CuGaO2 [I-42d]
functional: r2SCAN
nearest neighbours (Ga–O): 1.85 Å
nearest neighbours (Cu–O): 2.10 Å